First-principles data

compound & symmetry & case & functional & remark & result \\
\hline
electron-induced dipolar dissociation of gaseous TaOBr into O⁻ and TaBr⁺ & - & - & PBE0-D3(BJ)//ωB97X-D3(BJ) & not checked against measurements; a ground state's spin is unsure & thermodynamic energy threshold E_thr at 0 K 13.81 eV \\
hydroxylated m-ZrO2(-111) with 4.5 bridging OH groups per nm² & - & reaction O-H* + ZrCp(NMe2)3 → O-Zr(C5H5)(NMe2)2* + HNMe2 (first ligand exchange), 1.33 nm² surface cell & RPBE//r2SCAN+rVV10 & r2SCAN+rVV10 missed its lab check on barriers; the saddle covers only part of the step; the saddle may be that of another motion & energy barrier measured from an intermediate 0.29 eV; E_TS − E(separated reactants) 0.74 eV; reverse barrier from the adsorbed products 0.11 eV; effective energy barrier including the desorption step (largest climb from any state to any later state) 1.26 eV \\
hexagonal SnNb3S6 & P6_322, #182 & r2SCAN lattice parameters and atomic positions & HSE06 + Boltzmann transport with a constant mean free path & the same calculation in r2SCAN missed its lab check; so anisotropic that a polycrystal's value can lie far from the mean & single-band carrier concentration at 295 K from the absolute value of the mean R_H 0.573 ×10²² cm⁻³; Hall mobility at 295 K normalized to a 1 nm mean free path 2.91 cm² V⁻¹ s⁻¹ \\
gaseous N(CH3)3 & - & 10 Pa in 100 Pa of N2 & unimolecular rate theory on ωB97M-V//PBE0-D3(BJ) & this method missed its lab check on main-group rates & log10 of an upper bound on the summed rates of all one-step unimolecular decomposition channels in s⁻¹ at 100 °C -26.0; log10 of an upper bound on the summed rates of all one-step unimolecular decomposition channels in s⁻¹ at 200 °C -16.3; log10 of an upper bound on the summed rates of all one-step unimolecular decomposition channels in s⁻¹ at 300 °C -10.1; log10 of an upper bound on the summed rates of all one-step unimolecular decomposition channels in s⁻¹ at 400 °C -5.7; minimum possible temperature for the overall single-step unimolecular decomposition rate to reach 0.01 s⁻¹ 525 °C \\
gas-phase dissociative ionization e⁻ + MeNH2 → CH3 + NH2⁺ + 2 e⁻ & - & parent molecule: methylamine & r2SCAN-D4//ωB97X-D3(BJ) & - & thermodynamic energy threshold E_thr at 0 K 14.31 eV \\
bare ruthenium(0001) & - & reaction C5H9O2* → C4H9* + CO2 at a full inhibitor layer of pivalic acid (bound by tBuCOOH → C5H9O2* + ½ H2; 3.8 per nm²), 1.57 nm² supercell & r2SCAN+rVV10 & this method missed its lab check on layers' densities and losses; other bonds change too & reaction energy before product desorption 1.02 eV; reaction energy to the separated products 1.28 eV; product desorption energy 0.26 eV \\
wurtzite-type AlN with magnesium substituted on 8.33% and hafnium on 8.33% of the cation sites & - & (0001) film, in-plane biaxial strain 0%, a single quasi-random Al40Mg4Hf4N48 configuration & DFT-LDA & not checked against measurements & longitudinal sound velocity v_33^D 8.97 km/s \\
quartz (SiO2) & P3_221, #154 & H(i)–Hf(Si) center, charge +1, atom: Hf with 4 O at 1.90 to 2.09 Å, part of the defect & HSE06 ΔSCF on r2SCAN geometries & such values missed their lab check, which had only other elements; the frozen core may make Hf's shifts 10 to 20% too large & Hf 4f core-level binding energy shift relative to substitutional Hf on the Si site in charge state 0 1.68 eV \\
InGaZnO4 in the amorphous state & - & O atom (bonded to 3 In and 1 Zn; 3.08 Å from the defect) at an O vacancy (charge 0; the missing O was bonded to 2 In and 2 Zn; nearest metals In at 1.4 Å, Zn at 1.8 Å, In at 2.4 Å, Zn at 2.8 Å and In at 3.8 Å) & r2SCAN meta-GGA & not checked against measurements; a learned potential made the glass; with the core hole its sign may differ & initial-state O 1s binding energy relative to the average for oxygen in the defect-free film -0.12 eV; initial-state contribution to the O 1s binding energy shift, referenced to the same atom with no defect present 0.36 eV \\
Si & - & V(Si)–Al(Si) center, charge -2, spin 1/2, about C2h symmetry, nucleus: Al with 6 Si at 2.70 to 2.74 Å, part of the defect, 2.73 Å from the atom with the most spin & HSE06 hybrid DFT & - & aluminum-27 nuclear quadrupole coupling eQV_zz/h 1.98 MHz; asymmetry parameter of the electric-field-gradient (EFG) tensor 0.40; atomic spin population (Voronoi partitioning) 0.017 electrons; l = 0 projected spin population in the atom's PAW sphere -0.007 electrons; p-orbital spin population in the atom's PAW sphere -0.010 electrons; d-orbital spin population in the atom's PAW sphere 0.012 electrons \\
isolated neutral Zr–Lu atom pair & - & lowest-energy spin-unrestricted solution found & scalar-relativistic Hartree-Fock & unlike r2SCAN's & 2M_S at R = 2.2 Å 5 \\
a single Co adatom on bare GaN(10-10) & - & - & DFT (PBEsol) & the same calculation in r2SCAN+rVV10 missed its lab check on metal adatoms; functionals disagree on its spin & E_ad, free-atom reference (negative for exothermic adsorption) -3.177 eV \\
oxygen vacancy (V_O) close to the interface between amorphous HfO2 and amorphous InGaZnO4 & - & a-InGaZnO4 side, 6.4 Å from interface 1, local coordination 1 Ga + 2 In + 1 Zn & HSE06 hybrid DFT & one site in one model; a metastable level; the glass itself may hold the carrier; this method missed its lab check & E_t − E_v (+1/0), a-InGaZnO4 1.98 eV; (+1/0) charge transition level below the CBM of amorphous InGaZnO4 0.65 eV; E_t − E_v (+1/0), a-HfO2 1.74 eV; (+1/0) charge transition level below the CBM of amorphous HfO2 3.81 eV \\
H atom transfer from adsorbed CH2NH to the Si-terminated TaSi2(10-12) surface, leaving CH2N* & - & - & r2SCAN+rVV10//rev-vdW-DF2 & the same calculation in rev-vdW-DF2 missed its lab check; the surface itself rearranges & barrier height from the adsorbed reactant to the transition state 0.98 eV; apparent activation barrier, referenced to the gas-phase reactant -1.25 eV \\
gas-phase dissociation Sn(OtBu)3 → Sn(OtBu)2 + OtBu & - & - & ωB97M-V//ωB97X-D3(BJ) & not checked against measurements & BDE at 0 K 1.47 eV \\
gas-phase protolysis MoCp(CO)2(NO) + HI → MoI(CO)2(NO) + CpH & - & - & r2SCAN-D4//ωB97X-D3(BJ) & the same calculation in ωB97M-V missed its lab check on transition metals' reaction enthalpies & molar reaction enthalpy Δ_rH at T = 298 K 85.9 kJ/mol \\
the gas-phase dissociation MoCp(NH2)⁻ → MoCp⁻ + NH2 & - & - & ωB97M-V//ωB97X-D3(BJ) & not checked against measurements & 0 K dissociation energy 3.67 eV \\
amorphous mixed oxide of indium, gallium and zinc in the atomic proportions 3:1:1 & - & Zn atom (bonded to 5 O; 3.16 Å from the defect) at interstitial H (charge +1; as a hydroxyl; nearest metals Ga at 2.6 Å, In at 2.6 Å, In at 2.6 Å, In at 3.0 Å and Zn at 3.2 Å) & r2SCAN meta-GGA & such values missed their lab check; a learned potential made the glass; the sign means little, as η is near 1 & ⁶⁷Zn NMR quadrupolar coupling parameter C_Q 21.3 MHz; EFG tensor asymmetry 0.93 \\
amorphous Si40O70 (SiOₓ, x = 1.75) & - & one Ar atom & PBE0-D3(BJ) on r2SCAN+rVV10 geometries & not checked against measurements; the glass is a bond-switching model & insertion energy at the most favorable site (from the gas phase, negative when bound, median across 5 cells) -0.24 eV \\
beta-Si3N4 & P63/m & Ge on Si's site next to interstitial H, charge +1, C1 symmetry, local vibrational mode: the highest of 4, mainly a stretch of N-H & HSE06 at r2SCAN's lattice & rough, as the stretch pulls hard on its neighbours & ν_harm 2557 1/cm \\
tetragonal CuAl2 & I4/mcm, #140 & Ti-Ti pair (Ti on Al's site), θ phase structure, 96-site supercell, 2.72 Å apart, on lattice sites 2.69 Å apart, sharing no host neighbours & r2SCAN meta-GGA & not checked against measurements; may not be converged with the k-mesh & binding energy (positive for attraction) -0.071 eV \\
zinc-blende ZnSe & F-43m & interstitial H next to interstitial H, in its lowest form at each charge & DD-r2SCAN & the pair may not be bound; not checked against measurements & relaxation volume (charge state +2, electron reservoir at the VBM) 32.3 Å³; defect relaxation volume in charge state +2 at E_F = E_CBM 54.7 Å³; minimum dE_f/dε over defect orientations for biaxial tensile strain in the (001) plane, q = +2, E_F at the VBM -122 meV/%; max. slope of formation energy vs. (001) biaxial tensile strain across orientational variants of the defect, q = +2, E_F = VBM -90 meV/%; strain derivative of the defect formation energy for uniaxial stress along [110] (tensile strain positive), charge state +2, E_F at the VBM, minimum over defect orientations -80 meV/%; upper limit over orientations of the formation energy vs. tensile strain slope, uniaxial stress along [110], charge +2, Fermi energy at the valence band edge -42 meV/% \\
bare NiAl(110) & - & surface Ni atom (bonded to 6 Al and 4 Ni, and to C of the adsorbate; 0.1 Å below the adsorbate-free surface's top heavy atom) beside reacted acetic acid (split into C2H3O (on Al and Ni) and OH (on Al and Ni)), coverage 1.08 per nm² & RPBE ΔSCF on r2SCAN+rVV10 geometries & its lab check passed, but had no case like this; other products may be lower & binding energy E_b of the nickel 2p3/2 level with respect to the Fermi energy after calibration to one experimental line 853.45 eV; XPS chemical shift of Ni 2p3/2 from the substrate component 0.58 eV \\
β-phase Ga2O3(-201) with an amorphous Al2O3 overlayer & - & O vacancy (charge +2; 5.4 Å into the amorphous Al2O3 from the interface; nearest its centre are Al at 2.5 Å, O at 2.6 Å and O at 2.6 Å) in a stack & PBEsol on HSE06 geometries & atoms' shifts narrowly missed their lab check; one small model of the interface; the glass has partly ordered; includes a wider rearrangement of the stack; atoms move off their sites & initial-state Al 2p XPS shift produced by the defect at a single atomic site 2.5 Å from its center 0.44 eV; initial-state contribution to the defect-induced O 1s binding-energy shift ΔE_B of an individual atom 2.6 Å from the defect center (algebraically lower of 2 distinct shifts at that distance) 0.27 eV; initial-state ΔBE(O 1s) due to the defect (single atom, higher ΔBE of 2 site types 2.6 Å from defect center) 0.50 eV; initial-state O 1s XPS shift produced by the defect at a single atomic site 2.8 Å from its center 0.41 eV; initial-state Al 2p XPS shift produced by the defect at a single atomic site 2.8 Å from its center 0.02 eV; initial-state O 1s XPS shift produced by the defect at a single atomic site 2.9 Å from its center 0.21 eV \\